First-principles data

gaseous Si(OtBu)3 (name: tris(tert-butoxo)silicon) was studied in ωB97X-D3(BJ), where its Hirshfeld charge on the Si atom equals 0.38 e, its Hirshfeld charge on each tert-butoxo ligand equals -0.12 e, its Hirshfeld spin population on the Si atom equals 0.67 and its Hirshfeld spin population on each tert-butoxo ligand equals 0.11.